DFT results

ωB97X-D3(BJ) gives gaseous Si(O)Me2 (name: dimethyloxosilicon) a zero-point energy E_ZP of 2.096 eV.